Computed values

Within r²SCAN+rVV10, NbCl5 adsorbed on OH-terminated amorphous SiO2 (4.1 OH nm⁻²) (coverage 0.69 per nm², intact) (remark: one small patch, and a learned potential made the glass; the surface is metastable, as it has a lower form) is found to have a shortest bond from adsorbate Nb to surface O of 2.28 Å, a shortest hydrogen bond (O-H···Cl, from the surface's H to the acceptor) of 2.35 Å and a largest change in Nb-Cl bond length on adsorption of 0.148 Å. NbCl5/hydroxylated anatase TiO2(001), terminal OH density 4.7 nm⁻² (coverage 0.78 per nm², intact) was studied in r²SCAN+rVV10 (remark: the real surface's reconstruction is left out), where its shortest bond from adsorbate Nb to surface O equals 2.17 Å, its shortest hydrogen bond (O-H···Cl, from the surface's H to the acceptor) equals 2.42 Å and its largest change in Nb-Cl bond length on adsorption equals 0.107 Å.